Simulation summary

[r2SCAN] TcUK2O6 (P-1): net moment = 0.00 μB/atom
[r2SCAN] Ru2CeB2C (I4/mmm), no spin: volume = 12.6 Å³/atom
[r2SCAN] Ti2MgO2 (R-3m): shear modulus = 120 GPa, Young's modulus = 297 GPa
[r2SCAN+U] tetragonal perovskite CrKF3: spin polarisation of a current along its best direction = 0.0 %, largest altermagnetic splitting = 0.00 eV, mean altermagnetic splitting = 0.000 eV, lead of the best altermagnetic order over the best other = -38.0 meV per magnetic atom